PBEsol+D3(BJ) run on Si5C (I-4m2), (100) surface, 3.6 Å film, hydrogen-capped finished: computed smallest direct gap = 0.861 eV
GGA-PBE run on GaAlSc2O6 (No. 146) finished: mean electron effective mass = 2.62 electron masses